Simulation summary

At the SevenNet-l3i5 (machine-learned potential) level, Nb2CoMo6 [C2/m] shows a lowest zone-center optical phonon frequency (negative if imaginary) of 98.71 cm⁻¹.
According to MEAM (force field), Ni₅Cr [P4/mmm] has a lowest zone-center optical phonon frequency (negative if imaginary) of 106.5 cm⁻¹.
According to PBEsol, HgSn₃S₄ [P4̄3m] has a lowest zone-center optical phonon frequency (negative if imaginary) of -113.7 cm⁻¹.
According to PET-OMat-S (machine-learned potential), Au₂Pd₄PtNi [I4/mmm] has a lowest zone-center optical phonon frequency (negative if imaginary) of 72.13 cm⁻¹.
According to r²SCAN+D3(BJ), C₃₀H₁₂S₄ [P1̄] has a lowest zone-center optical phonon frequency (negative if imaginary) of 20.70 cm⁻¹.
At the SevenNet-0 (machine-learned potential) level, Ru3PtNi2 [Cmmm] shows a lowest zone-center optical phonon frequency (negative if imaginary) of 13.69 cm⁻¹.
At the PET-OMat-S+D3(BJ) (machine-learned potential) level, MnCaF₆ [P312] shows a lowest zone-center optical phonon frequency (negative if imaginary) of 88.82 cm⁻¹.
According to Stillinger-Weber (force field), Hg₅Cd₃Se₄Te₄ [R3m] has a lowest zone-center optical phonon frequency (negative if imaginary) of 17.11 cm⁻¹.
At the PET-OMat-S+D3(BJ) (machine-learned potential) level, Zr₂Ti₂S₇Se [P3m1] shows a lowest zone-center optical phonon frequency (negative if imaginary) of 20.78 cm⁻¹.
According to HSE06+D3, CBrN [I4mm] (at 4 GPa) has a lowest zone-center optical phonon frequency (negative if imaginary) of 176.4 cm⁻¹.
According to MACE-MPA-0 (machine-learned potential), MgHg₂Te₃ [I4/mmm] has a lowest zone-center optical phonon frequency (negative if imaginary) of 20.61 cm⁻¹.
At the SevenNet-0 (machine-learned potential) level, AlGa₂Ni₄La [R3̄m] shows a lowest zone-center optical phonon frequency (negative if imaginary) of 59.83 cm⁻¹.